Calculated properties

Cs2TlSbCl6 (space group Fm-3m) by DD-r2SCANH with spin-orbit coupling => E$_{g}$^dir − E$_{g}$ (DD-r2SCANH) 0.00 eV
Tl$_{2}$Cd$_{3}$(CN$_{2}$)$_{4}$ (space group C2/m) by DD-r2SCANH with spin-orbit coupling => E$_{g}$^dir − E$_{g}$ (DD-r2SCANH) 0.18 eV
Cs$_{2}$HgZnF$_{6}$ (space group Fm-3m) by DD-r2SCANH with spin-orbit coupling => E$_{g}$^dir − E$_{g}$ (DD-r2SCANH) 0.00 eV
Tl$_{2}$CuNbS$_{4}$ (space group Fddd) by DD-r2SCANH with spin-orbit coupling => E$_{g}$^dir − E$_{g}$ (DD-r2SCANH) 0.18 eV
Al$_{2}$SiO$_{5}$ (space group P2$_{1}$) by DD-r2SCANH => E$_{g}$^dir − E$_{g}$ (DD-r2SCANH) 0.00 eV
Li$_{5}$TaO$_{5}$ (space group I-4) by DD-r2SCANH with spin-orbit coupling => E$_{g}$^dir − E$_{g}$ (DD-r2SCANH) 0.17 eV
berlinite (AlPO$_{4}$) by DD-r2SCANH => E$_{g}$^dir − E$_{g}$ (DD-r2SCANH) 0.09 eV
BeP2O6 (space group C2) by DD-r2SCANH => E$_{g}$^dir − E$_{g}$ (DD-r2SCANH) 0.30 eV
RbLuSe2 (space group R-3m) by DD-r2SCANH with spin-orbit coupling => E$_{g}$^dir − E$_{g}$ (DD-r2SCANH) 0.88 eV
RbInS$_{2}$ (space group I4/mcm) by DD-r2SCANH with spin-orbit coupling => E$_{g}$^dir − E$_{g}$ (DD-r2SCANH) 0.00 eV
NaSi2BO6 (space group I-4) by DD-r2SCANH => E$_{g}$^dir − E$_{g}$ (DD-r2SCANH) 0.00 eV
double perovskite Sr$_{2}$LuSbO$_{6}$ (space group P2$_{1}$/c) by DD-r2SCANH with spin-orbit coupling => E$_{g}$^dir − E$_{g}$ (DD-r2SCANH) 0.17 eV
Na$_{2}$PbI$_{4}$ (space group Cmmm) by DD-r2SCANH with spin-orbit coupling => E$_{g}$^dir − E$_{g}$ (DD-r2SCANH) 0.13 eV
Rb$_{5}$Lu(O$_{2}$)$_{4}$ (space group I-4) by DD-r2SCANH with spin-orbit coupling => E$_{g}$^dir − E$_{g}$ (DD-r2SCANH) 0.11 eV
Y$_{3}$CHSe$_{2}$ (space group P6$_{3}$/mmc) by DD-r2SCANH with spin-orbit coupling => E$_{g}$^dir − E$_{g}$ (DD-r2SCANH) 0.32 eV
Cs$_{2}$CuAuO$_{2}$ (space group Imm2) by DD-r2SCANH with spin-orbit coupling => E$_{g}$^dir − E$_{g}$ (DD-r2SCANH) 0.00 eV